Simulation summary

Task: estimate the PBEsol result for NiCu4 [I4/m] (+2.4% equibiaxial strain in (001)) (remark: without LO-TO splitting).
Answer: highest Γ-point phonon frequency 241 cm⁻¹

Task: estimate the SevenNet-l3i5+D3(BJ) (machine-learned potential) result for Ga4SnSb2Se [I-42m] (remark: without LO-TO splitting).
Answer: highest Γ-point phonon frequency 232 cm⁻¹

Task: estimate the BEEF-vdW result for LiAuMoO4 [I-4] (remark: without LO-TO splitting).
Answer: highest Γ-point phonon frequency 833 cm⁻¹

Task: estimate the optB88-vdW result for ReMoS3Te [P3m1] (pressure: 6 GPa) (remark: without LO-TO splitting).
Answer: highest Γ-point phonon frequency 449 cm⁻¹

Task: estimate the HSE06 result for Rh2CuAl [P4/mmm] (remark: doubtful: differences from other cells or methods may come from unequal k-meshes, smearings or other settings; without LO-TO splitting).
Answer: highest Γ-point phonon frequency 303 cm⁻¹

Task: estimate the HSE06 result for Nb2NiAl8 [P4/mmm] (remark: without LO-TO splitting).
Answer: highest Γ-point phonon frequency 375 cm⁻¹

Task: estimate the PBEsol result for InNi2Sn [P4/mmm] (remark: without LO-TO splitting).
Answer: highest Γ-point phonon frequency 196 cm⁻¹

Q: What does PBEsol give for LaZn2Al2 [P4/mmm] (at the lattice parameters of SrZn2Al2) (remark: without LO-TO splitting)?
A: The highest Γ-point phonon frequency is 287 cm⁻¹.

Task: estimate the r2SCAN+D3(BJ)-ATM result for NaLiGeF6 [P312] (remark: without LO-TO splitting).
Answer: highest Γ-point phonon frequency 616 cm⁻¹

Task: estimate the Stillinger-Weber (force field) result for Hg2ZnSe3 [P3m1] (remark: without LO-TO splitting).
Answer: highest Γ-point phonon frequency 313 cm⁻¹

Q: What does HSE12 give for ZrCo2P2 [I4/mmm] (remark: without LO-TO splitting)?
A: The highest Γ-point phonon frequency is 491 cm⁻¹.

Task: estimate the PBEsol result for Hg6S3Se2Te [P-4m2] (remark: without LO-TO splitting).
Answer: highest Γ-point phonon frequency 238 cm⁻¹